First-principles data

Q: What does LAK ΔSCF on r2SCAN geometries give for the nearest metal to an H on metal at an O vacancy holding one H (charge -1; with two electrons trapped on metals) in indium gallium oxide (amorphous, 1 In per 5 Ga) (remark: not checked against measurements; a learned potential made the glass; without the cell's charged background, about 0.2 eV higher per unit of positive charge; some sites include a lasting rearrangement of the glass; most sites are probably less stable than at charge +1)?
A: The average Ga 2p binding energy shift for 6 sites occupied by Ga, with respect to the Ga average in the defect-free film is -0.14 eV, the lower end of the range of Ga 2p binding-energy shifts ΔE_b at 6 Ga sites (zero at the Ga mean of the film without defects) is -0.37 eV and the Ga 2p core-level binding energy shift relative to the Ga average in the defect-free film (maximum over 6 sites where the atom is Ga) is 0.16 eV.

Q: What does LAK on r2SCAN geometries give for an O atom (neighbours Ga at 1.83 Å (which has 4 O), Zn at 1.99 Å (4 O), In at 2.06 Å (4 O); 2.72 Å from the defect) at an O vacancy (charge +1; the missing O was bonded to 3 In; nearest metals In at 1.9 Å, In at 2.0 Å, In at 2.6 Å, Ga at 2.9 Å and In at 3.1 Å) in low-density a-InGaZnO4 (ρ = 5.53 g/cm³) (remark: a learned potential made the glass; this form is never the stable one in HSE06)?
A: The N_s↑ − N_s↓ in the atom's PAW sphere is 0.005 electrons and the p-electron spin moment of the atom within its PAW sphere is 0.078 electrons.

Q: What does r2SCAN+rVV10 give for the reaction Ru(EtCp)2 → C14H17Ru* + H* (by C-H scission; Ru(EtCp)2 = bis(ethylcyclopentadienyl)ruthenium) at a full inhibitor layer of methanethiol (bound by MeSH → CH3S* + ½ H2; 6.3 per nm²) on bare Ru(0001) (1.57 nm² cell) (remark: a spectator ligand has slipped on or left its metal; the inhibitors move aside, over an unknown barrier)?
A: The d(C–H) of the reacting pair at the TS is 1.59 Å, the d(H–Ru) of the reacting pair at the TS is 1.69 Å and the d(C–Ru) of the reacting pair at the TS is 2.25 Å.

Q: What does GGA-PBEsol give for Cl on O's site next to a vacancy of O in HfSiO4 in I41/amd (in the lowest form on its migration path) (remark: a rival form or path lies close; not checked against measurements)?
A: The trace of the relaxation volume tensor for q = +3, E_F at the VBM is 9.8 Å³ and the trace of the relaxation volume tensor for q = +3, E_F at the CBM is 20.7 Å³.

Task: estimate the harmonic transition-state theory on r2SCAN+rVV10//rev-vdW-DF2 result for the reaction Rh(acac)(CO)2* + O* → Rh(acac)(CO)* + CO2* on Rh(111) precovered with 5.1 O per nm² (1.57 nm² cell, acac: acetylacetonate) (remark: the same calculation in rev-vdW-DF2 missed its lab check on clean surfaces' barriers; the barrier may be too low, as DFT didn't follow the whole path; DFT didn't follow the whole path; the slab's lower magnetic state isn't used; may be too fast, as any rise to the separated fragments isn't counted).
Answer: log10 of the forward rate constant in site⁻¹ s⁻¹ at 200 °C and unit coverages -1.3, log10 of the forward rate constant in site⁻¹ s⁻¹ at 300 °C and unit coverages 1.2 and log10 of the forward rate constant in site⁻¹ s⁻¹ at 400 °C and unit coverages 3.0

Q: What does transition-state theory on rev-vdW-DF2//r2SCAN+rVV10 give for MoCl5 adsorbed on a full inhibitor layer of acetic acid (bound by AcOH → C2H3O2* + ½ H2; 6.7 per nm²) on bare Cu(111) (1.48 nm² cell) (remark: not checked against measurements; the adsorbed precursor is ionized, so this holds only at about one per cell; with estimated vibrations)?
A: The activation energy for molecular desorption from the Arrhenius equation at 400 °C is 0.84 eV, the log10(k_des/s⁻¹) for molecular desorption at 250 °C is 8.7, the log10(k_des/s⁻¹) for molecular desorption at 400 °C is 10.6 and the log10(k_des/s⁻¹) for molecular desorption at 550 °C is 11.7.

Task: estimate the r2SCAN+rVV10//rev-vdW-DF2 result for MoCl4 adsorbed on the Mo (111) facet (remark: the same calculation in rev-vdW-DF2 missed its lab check; some starts fell apart, so it may be short-lived).
Answer: adsorbate binding energy (negative = attractive) -5.83 eV and formation energy relative to Mo(s), HCl(g) and H2(g) -6.66 eV

Task: estimate the r2SCAN meta-GGA result for a near-interface O vacancy in SiO2/Si3N4 (4.1 Å into the amorphous SiO2 from interface 2, at a site bonded to 2 Si) (remark: one site in one model; includes a wider rearrangement of the stack; not converged with the cell's size; the same calculation in HSE06 missed its lab check).
Answer: U_eff (q = -1) 1.60 eV